Calculated properties

Q: What does r2SCAN meta-GGA give for hexagonal La25Ti intermetallic in P6_3/m?
A: The volume is 37.0 Å³/atom.

Task: estimate the r2SCAN meta-GGA result for monoclinic V3AuC2 (vanadium gold carbide) in C2/m.
Answer: volume 11.5 Å³/atom